Calculated properties

According to r2SCAN+U, monoclinic MnPa2O6 (space group C2/c, No. 15) has an E_form of -3.57 eV atom⁻¹. According to PBE, cubic NaBO2 (sodium metaborate) (space group Fd-3m, No. 227) has an E_form of -1.96 eV atom⁻¹. Experimentally, NaBO2 (R-3c) has a formation enthalpy of -977 kJ/mol (298 K).